ScFe4Ga (No. 216), V(Sc)^0, 24-site supercell, all Δμ = 0 relative to the elemental phases / MACE-MPA-0 (machine-learned potential) / defect formation energy 3.7 eV
LuCo2Ge2 (No. 139) / PBEsol+DMFT / theoretical band gap 0.0 eV
Sr3SeTe2(100) surface (No. 71), 9.1 Å slab / r²SCAN / EA 2.2 eV
CaNi4O8 (R-3m), Ag substituting for Ni (site 1 of 2), 1 in 8 / PBEsol+DMFT / largest persistent d-electron local moment in the paramagnet 1.728 μB / largest instantaneous d-electron local moment 1.812 μB
Ca2VO3 (No. 71), Vac(O)^0 (site 2 of 2), 36-atom supercell / PBEsol / net spin magnetisation per cell 0.000 μB / maximum spin magnetic moment on a single atom 2.127 μB
TaRh (No. 129) / r²SCAN-L / density of electronic states g(E) within roughly 0.2 eV on either side of the Fermi level 0.916 states/eV per atom
BaAgSF(100) surface (No. 129), 16.8 Å slab / r²SCAN+SOC / valence band maximum below the vacuum level 4.1 eV
Li2CoGeS4 (Pc), P substituting for S (site 1 of 4), 1 in 16 / optPBE-vdW / theoretical electronic gap between occupied and empty levels 0.100 eV
Pt2Pd3Zn2(100) surface (No. 12), 4.4 Å slab / r²SCAN / mean NN distance 2.625 Å / slab thickness between the outermost nuclei 3.502 Å / minimum distance between any two atoms 2.615 Å
Ca4N2BrI (R-3m) / PBEsol / minimum optical phonon frequency ω_min at the Γ point (imaginary modes negative) 57.55 1/cm
SrAg2GaSi(100) surface (No. 107), 8.9 Å slab / HSE06 / work function 3.4 eV
Bi4SnSiO10 (Cm) / r²SCAN (remark: doubtful: the cell and its end members may not have kept one structure) / mixing enthalpy with respect to Cmc21 Bi2SiO5 and Cmc21 Bi2SnO5 5.963 meV atom⁻¹
Rh2CoAl4 (No. 123), Ni(Rh) (site 1 of 2), on 1 of 8 sublattice sites / LDA / density of electronic states g(E) within roughly 0.4 eV on either side of the Fermi level 0.472 states/eV per atom / net spin magnetisation per cell 0.000 μB / maximum spin magnetic moment on a single atom 0.000 μB
NdTeCl (P4/nmm), (001) surface, 8.0 Å film / HSE06 / theoretical band gap 1.8 eV
RbAuCdS2 (No. 54), V(S)^0, 40-site supercell, all Δμ = 0 relative to the elemental phases / HSE06 / defect formation energy 2.2 eV
Ti2MoAl5 (P4/mmm), neutral Mo-on-Ti antisite (site 2 of 2), 32-atom cell / r²SCAN+SOC / density of electronic states g(E) within roughly 0.4 eV on either side of the Fermi level 0.568 states/eV per atom
LiLa2FeO6 (No. 148), Sc(La), on 1 of 8 sublattice sites / r²SCAN+rVV10 (remark: not the ground state) / net spin magnetisation per cell 12 μB / maximum spin magnetic moment on a single atom 2.435 μB
IrRh3(100) surface (No. 139), 5.7 Å slab / MS-B86bl / work function 5.0 eV
Pt4In7Fe (No. 38), middle impurity pair / TM (remark: doubtful: it includes the strain energy of another functional's geometry) / energy change ΔE on forming the pair from isolated defects -0.069 eV
TeSe2 (No. 5) / HLE17 / theoretical largest spacing between adjacent energy levels near the Fermi level 0.869 eV / theoretical electronic gap between occupied and empty levels 0.869 eV
HgZnSeTe(100) surface (No. 31), 6.4 Å slab / r²SCAN / mean NN distance 2.531 Å / slab thickness between the outermost nuclei 5.027 Å / minimum distance between any two atoms 2.393 Å
HfTi3N4 (C2/m), Zr substituting for Ti (site 2 of 3), 1 in 18 / PBEsol / density of electronic states g(E) within roughly 0.4 eV on either side of the Fermi level 0.398 states/eV per atom
Pd3NiGe4 (Pm), neutral Pd vacancy (site 2 of 3), 32-atom cell, from the pure elements / r²SCAN / defect formation energy 1.5 eV
CsNaZnS2 (C2/c) / LDA (remark: without LO-TO splitting) / highest optical phonon frequency at Γ 344 1/cm